Calculated properties

Ni1 O4 Ta1 in I4₁md, no. 109 | Boltzmann equation in r2SCAN+U | proportion of κ_lat due to intermode phonon tunnelling at room temperature (Boltzmann transport, r²SCAN+U) 4.71 % | mean relative phonon linewidth at room temperature (BTE, r2SCAN+U) 1.77 %
Mg2 Mn3 O8 in P6₃mc, no. 186 | Boltzmann equation in r2SCAN+U | proportion of κ_lat due to intermode phonon tunnelling at room temperature (Boltzmann transport, r²SCAN+U) 2.21 % | mean phonon Γ/ω (r2SCAN+U, 300 K) 0.8 %